Computed values

## amorphous In-Zn oxide (In:Zn = 1:5), O atom (neighbours Zn at 1.94 Å (which has 4 O), Zn at 2.04 Å (4 O), Zn at 2.05 Å (5 O), In at 2.06 Å (5 O)), defect-free, quenched sample 4, 1 eV broadening, energy scale calibrated to ZnO's measured peak
r²SCAN with half a core hole results
remark: not checked against measurements; a learned potential made the glass
absolute height of the 1st of 4 peaks in the oxygen K-edge absorption spectrum: 0.60 Mb
cross section at the 2nd of 4 maxima in the O K-edge NEXAFS: 1.11 Mb
O K-edge absorption cross section at the 3rd of 4 peaks: 0.94 Mb
O K-edge XAS peak cross-section (peak 4 of 4): 0.87 Mb

## amorphous indium gallium oxide with an atomic In:Ga ratio of 2:1, O atom (neighbours Ga at 1.81 Å (which has 4 O), Ga at 2.00 Å (5 O), In at 2.19 Å (6 O)), quenched, defect-free, sample ID 1, 1 eV broadening applied, energy calibrant: measured ZnO peak
LAK with a full core hole on r²SCAN geometries results
remark: not checked against measurements; a learned potential made the glass
absolute height of the 1st of 2 peaks in the oxygen K-edge absorption spectrum: 1.16 Mb
cross section at the 2nd of 2 maxima in the O K-edge NEXAFS: 0.65 Mb

## amorphous InGaZnO₄ with a low mass density of 5.24 g cm⁻³, O atom (of a hydroxyl; neighbours Zn at 1.90 Å (which has 4 O), In at 2.14 Å (5 O); H at 0.972 Å; 0.97 Å from the defect) at interstitial H (charge +1; as a hydroxyl; nearest metals Zn at 2.5 Å, In at 2.7 Å, Zn at 3.0 Å, Zn at 3.1 Å and Ga at 3.4 Å), 1 eV line broadening, absolute energy scale set by the measured peak of ZnO
LAK with a full core hole on r²SCAN geometries results
remark: not checked against measurements; a learned potential made the glass; includes a lasting rearrangement of the glass
absolute height of the 1st of 2 peaks in the oxygen K-edge absorption spectrum: 1.26 Mb
cross section at the 2nd of 2 maxima in the O K-edge NEXAFS: 0.41 Mb

## non-crystalline In–Ga–Zn oxide with [In]:[Ga]:[Zn] = 2:1:2, O atom (neighbours Ga at 1.91 Å (which has 5 O), Zn at 1.97 Å (4 O), Zn at 2.01 Å (5 O), Zn at 2.06 Å (4 O)), quenched, defect-free, sample ID 5, 1 eV broadening applied, energy calibrant: measured ZnO peak
LAK with a full core hole on r²SCAN geometries results
remark: not checked against measurements; a learned potential made the glass
absolute height of the 1st of 3 peaks in the oxygen K-edge absorption spectrum: 1.07 Mb
cross section at the 2nd of 3 maxima in the O K-edge NEXAFS: 0.67 Mb
O K-edge absorption cross section at the 3rd of 3 peaks: 0.52 Mb

## amorphous indium gallium oxide with an atomic In:Ga ratio of 1:5, O atom (neighbours Ga at 1.84 Å (which has 4 O), Ga at 1.85 Å (5 O), In at 2.24 Å (5 O)), quenched, defect-free, sample ID 3, 1 eV broadening applied, energy calibrant: measured ZnO peak
r²SCAN with half a core hole results
remark: not checked against measurements; a learned potential made the glass
absolute height of the 1st of 4 peaks in the oxygen K-edge absorption spectrum: 1.24 Mb
cross section at the 2nd of 4 maxima in the O K-edge NEXAFS: 1.00 Mb
O K-edge absorption cross section at the 3rd of 4 peaks: 0.76 Mb
O K-edge XAS peak cross-section (peak 4 of 4): 0.51 Mb

## non-crystalline In–Ga–Zn oxide with [In]:[Ga]:[Zn] = 1:4:1, O atom (neighbours Ga at 1.82 Å (which has 4 O), Zn at 2.00 Å (4 O), In at 2.12 Å (6 O)), quenched, defect-free, sample ID 6, 1 eV broadening applied, energy calibrant: measured ZnO peak
LAK with a full core hole on r²SCAN geometries results
remark: not checked against measurements; a learned potential made the glass
absolute height of the 1st of 3 peaks in the oxygen K-edge absorption spectrum: 0.87 Mb
cross section at the 2nd of 3 maxima in the O K-edge NEXAFS: 0.85 Mb
O K-edge absorption cross section at the 3rd of 3 peaks: 0.43 Mb

## amorphous In-Ga-Zn oxide (In:Ga:Zn = 2:2:1), O atom (neighbours Ga at 1.86 Å (which has 4 O), In at 2.10 Å (5 O), In at 2.13 Å (6 O)), defect-free, quenched sample 5, 1 eV broadening, energy scale calibrated to ZnO's measured peak
LAK with a full core hole on r²SCAN geometries results
remark: not checked against measurements; a learned potential made the glass
absolute height of the 1st of 4 peaks in the oxygen K-edge absorption spectrum: 0.81 Mb
cross section at the 2nd of 4 maxima in the O K-edge NEXAFS: 0.83 Mb
O K-edge absorption cross section at the 3rd of 4 peaks: 0.81 Mb
O K-edge XAS peak cross-section (peak 4 of 4): 0.49 Mb

## amorphous In-Ga-Zn oxide (In:Ga:Zn = 1:2:1), O atom (neighbours Ga at 1.85 Å (which has 4 O), Ga at 1.86 Å (4 O), Zn at 2.00 Å (4 O); 3.36 Å from the defect) at an O vacancy (charge +2; the missing O was bonded to 2 Ga and 1 Zn; nearest metals Zn at 2.1 Å, Ga at 2.3 Å, Ga at 2.9 Å, Ga at 3.0 Å and Zn at 3.7 Å), 1 eV broadening, energy scale calibrated to ZnO's measured peak
LAK with a full core hole on r²SCAN geometries results
remark: not checked against measurements; a learned potential made the glass
absolute height of the 1st of 3 peaks in the oxygen K-edge absorption spectrum: 1.08 Mb
cross section at the 2nd of 3 maxima in the O K-edge NEXAFS: 0.87 Mb
O K-edge absorption cross section at the 3rd of 3 peaks: 0.36 Mb

## non-crystalline In–Ga–Zn oxide with [In]:[Ga]:[Zn] = 3:2:1, O atom (of a hydroxyl; neighbours Ga at 2.04 Å (which has 5 O), In at 2.22 Å (6 O), In at 2.41 Å (6 O); H at 0.972 Å; 0.97 Å from the defect) at interstitial H (charge +1; as a hydroxyl; nearest metals Ga at 2.5 Å, In at 2.6 Å, In at 2.8 Å, In at 3.1 Å and In at 3.3 Å), 1 eV line broadening, absolute energy scale set by the measured peak of ZnO
r²SCAN with a full core hole results
remark: not checked against measurements; a learned potential made the glass
absolute height of the 1st of 3 peaks in the oxygen K-edge absorption spectrum: 1.51 Mb
cross section at the 2nd of 3 maxima in the O K-edge NEXAFS: 0.89 Mb
O K-edge absorption cross section at the 3rd of 3 peaks: 0.71 Mb

## amorphous gallium zinc oxide with an atomic Ga:Zn ratio of 1:1, O atom (neighbours Ga at 1.81 Å (which has 4 O), Zn at 1.89 Å (4 O), Ga at 1.90 Å (3 O); 2.96 Å from the defect) at an O vacancy (charge 0; the missing O was bonded to 1 Ga and 2 Zn; nearest metals Ga at 1.5 Å, Zn at 1.8 Å, Zn at 2.1 Å, Ga at 2.8 Å and Ga at 3.3 Å), 1 eV line broadening, absolute energy scale set by the measured peak of ZnO
r²SCAN with a full core hole results
remark: not checked against measurements; a learned potential made the glass
absolute height of the 1st of 3 peaks in the oxygen K-edge absorption spectrum: 1.12 Mb
cross section at the 2nd of 3 maxima in the O K-edge NEXAFS: 0.62 Mb
O K-edge absorption cross section at the 3rd of 3 peaks: 0.48 Mb

## amorphous indium zinc oxide with an atomic In:Zn ratio of 5:1, mean spectrum of 8 random O atoms, quenched, defect-free, sample ID 2, 1 eV broadening applied, energy calibrant: measured ZnO peak
LAK with a full core hole on r²SCAN geometries results
remark: not checked against measurements; a learned potential made the glass
absolute height of the 1st of 3 peaks in the oxygen K-edge absorption spectrum: 0.91 Mb
cross section at the 2nd of 3 maxima in the O K-edge NEXAFS: 0.62 Mb
O K-edge absorption cross section at the 3rd of 3 peaks: 0.62 Mb

## non-crystalline In–Ga–Zn oxide with [In]:[Ga]:[Zn] = 2:1:3, O atom (neighbours Zn at 1.98 Å (which has 4 O), In at 2.15 Å (5 O), In at 2.20 Å (5 O), In at 2.27 Å (6 O)), quenched, defect-free, sample ID 5, 1 eV broadening applied, energy calibrant: measured ZnO peak
r²SCAN with half a core hole results
remark: not checked against measurements; a learned potential made the glass
absolute height of the 1st of 5 peaks in the oxygen K-edge absorption spectrum: 1.25 Mb
cross section at the 2nd of 5 maxima in the O K-edge NEXAFS: 0.86 Mb
O K-edge absorption cross section at the 3rd of 5 peaks: 0.79 Mb
O K-edge XAS peak cross-section (peak 4 of 5): 0.51 Mb
O K-edge XAS peak cross-section (peak 5 of 5): 0.42 Mb